According to HSE06, HgTaO3 in Amm2 has a largest atomic magnetic moment of 0.18 μ_B and a spontaneous magnetization of 0.08 T.
At the r2SCAN level, Ta6AuIn in Pm-3 (remark: the magnetic order is undecided) shows a largest atomic magnetic moment of 0.13 μ_B, a spontaneous magnetization of 0.12 T, an abs(P(E_F)) of 6 % and a FM stabilisation energy against the most favourable competing order of 2 meV per magnetic atom.
According to HSE06, LiNi2FeO4 in I4/mmm has a largest atomic magnetic moment of 4.00 μ_B, a spontaneous magnetization of 0.00 T and a FM stabilisation energy against the most favourable competing order of -116 meV per magnetic atom.
According to r2SCAN, Th4Sb3 in I-43d has a largest atomic magnetic moment of 0.25 μ_B, a spontaneous magnetization of 0.11 T, an abs(P(E_F)) of 34 % and a FM stabilisation energy against the most favourable competing order of 12.7 meV per magnetic atom.
In the lab, MnS (Fm-3m) shows an ordered moment of 5 μB (α, for Mn, low temperature, neutron diffraction). According to r2SCAN+rVV10, alpha-MnS in Fm-3m has a largest atomic magnetic moment of 4.28 μ_B, a spontaneous magnetization of 0.00 T and a FM stabilisation energy against the most favourable competing order of -123 meV per magnetic atom.
At the r2SCAN level, V2In7C in R-3m (remark: the magnetic order is undecided) shows a largest atomic magnetic moment of 0.28 μ_B, a spontaneous magnetization of 0.00 T, an abs(P(E_F)) of 0.0 % and a FM stabilisation energy against the most favourable competing order of -1 meV per magnetic atom.
At the r2SCAN level, Ba2CuO3 in Immm shows a largest atomic magnetic moment of 0.41 μ_B, a spontaneous magnetization of 0.00 T and a FM stabilisation energy against the most favourable competing order of -50 meV per magnetic atom.
In the lab, Fe4N (Pm-3m) shows an ordered moment of 2 μB (perovskite type, for Fe, Fe(f) site) and a saturation magnetisation of 1.89 T (cubic, 298 K). According to r2SCAN, antiperovskite tetrairon nitride has a largest atomic magnetic moment of 3.12 μ_B, a spontaneous magnetization of 2.33 T, an abs(P(E_F)) of 60 % and a FM stabilisation energy against the most favourable competing order of 105 meV per magnetic atom.
According to r2SCAN, AcPt2 in P6/mmm (remark: the magnetic order is undecided) has a largest atomic magnetic moment of 0.10 μ_B, a spontaneous magnetization of 0.04 T, an abs(P(E_F)) of 20 % and a FM stabilisation energy against the most favourable competing order of 0.8 meV per magnetic atom.
At the r2SCAN+rVV10 level, CrSI in P4_2/mmc shows a largest atomic magnetic moment of 2.84 μ_B, a spontaneous magnetization of 0.48 T and a FM stabilisation energy against the most favourable competing order of 6 meV per magnetic atom.
According to PBEsol, LiCaFeAs2 in P4/nmm (remark: the magnetic order is undecided) has a largest atomic magnetic moment of 0.27 μ_B, a spontaneous magnetization of 0.00 T, an abs(P(E_F)) of 0.0 % and a FM stabilisation energy against the most favourable competing order of 0.0 meV per magnetic atom.
At the r2SCAN level, Rh4As in Cmmm (remark: the magnetic order is undecided) shows a largest atomic magnetic moment of 0.31 μ_B, a spontaneous magnetization of 0.17 T, an abs(P(E_F)) of 7 % and a FM stabilisation energy against the most favourable competing order of 2 meV per magnetic atom.